DFT results

crystal; symmetry; theory; lowest optical-branch frequency at the BZ center (negative for an imaginary mode) [cm-1]
RbLiSnF6; P312, trigonal; SevenNet-l3i5 (machine-learned potential); 66.71